Simulation summary

crystal  system  theory  remark  Co 2p3/2 core-level shift with respect to the substrate line [eV]
clean (0001) surface of cobalt  surface Co atom (bonded to 9 Co, and to 2 C of the adsorbate; 0.1 Å above the adsorbate-free surface's top heavy atom) beside the adsorbed product of the step aniline → NHPh* + H* (aniline dissociates at a bond to H), areal coverage of 1.19 per square nanometer  RPBE ΔSCF on r²SCAN+rVV10 geometries  its lab check passed, but had no case like this; the product may have lower forms; about the mean of a spin-split line  -0.10
CoSi2(111) (bare, Si-Co-Si termination)  surface Co atom (bonded to 7 Si, and to C of the adsorbate; 0.4 Å below the adsorbate-free surface's top heavy atom) beside reacted acetic acid (split into C2H3O (on Co and Si) and OH (on Si)), areal coverage of 0.91 per square nanometer  PBEsol ΔSCF on r²SCAN+rVV10 geometries  its lab check passed, but had no case like this; other products may be lower  0.37